Simulation summary

* loss of one Br atom from adsorbed BH2Br to the Mo(110) surface, leaving BH2* and Br*: rev-vdW-DF2 (remark: the saddle is mainly another motion than the bond's breaking) d(B–Br) at the transition state for the bond being cleaved 2.12 angstrom, rigid-slab imaginary frequency at the first-order saddle point, given as a positive number 8 cm⁻¹, net atomic Bader charges summed over the adsorbate in the transition state -0.77 e, ZPVE correction to the forward barrier height -0.01 eV